* Ba3As2O8 (01-12)/SrTiO3 (110) stack: r²SCAN+rVV10 with HSE06 band edges valence offset (film less substrate) -0.548 eV, conduction offset (film less substrate) 2.39 eV
* BaSb2O6 (10-11)/Zn2PN3 (100) stack: r²SCAN+rVV10 with HSE06 band edges valence offset (film less substrate) -2.29 eV, conduction offset (film less substrate) -1.64 eV
* CaCN2 (01-12)/CuInSe2 (103) stack: r²SCAN+rVV10 with HSE06 band edges valence offset (film less substrate) -1.72 eV, conduction offset (film less substrate) 2.39 eV
* Nd2O2Se (0001)/ZnSiO3 (110) stack: r²SCAN+rVV10 with HSE06 band edges (remark: 4f levels left out) valence offset (film less substrate) 2.50 eV, conduction offset (film less substrate) -0.0690 eV
* BiOCl (001)/GaAs (110) stack: r²SCAN+rVV10 with HSE06 band edges valence offset (film less substrate) -3.00 eV, conduction offset (film less substrate) -0.944 eV
* AgAlSe2 (101)/AgGaS2 (101) stack: r²SCAN+rVV10 with HSE06 band edges valence offset (film less substrate) 0.179 eV, conduction offset (film less substrate) 0.220 eV
* I41/amd ScVO4(101) on I-42d CuInSe2(103): r²SCAN+rVV10 with HSE06 band edges valence offset (film less substrate) -2.97 eV, conduction offset (film less substrate) 0.425 eV
* Y3TaO7 (100)/SiC (110) [F-43m] stack: r²SCAN+rVV10 with HSE06 band edges valence offset (film less substrate) -1.83 eV, conduction offset (film less substrate) 1.01 eV
* SiGe (110)/NaCl (110) stack, lattice match 2: r²SCAN+rVV10 with HSE06 band edges valence offset (film less substrate) 4.07 eV, conduction offset (film less substrate) -1.61 eV
* SrCuAs (10-12)/CuInSe2 (110) stack: r²SCAN+rVV10 with HSE06 band edges valence offset (film less substrate) 0.797 eV, conduction offset (film less substrate) 0.580 eV
* CsAu (100)/Te (10-10) stack: r²SCAN+rVV10 with HSE06 band edges valence offset (film less substrate) -0.750 eV, conduction offset (film less substrate) -0.0919 eV
* Pnma SrZrO3(010) on I4/mmm Ba2SnO4(001): r²SCAN+rVV10 with HSE06 band edges valence offset (film less substrate) -0.123 eV, conduction offset (film less substrate) 0.759 eV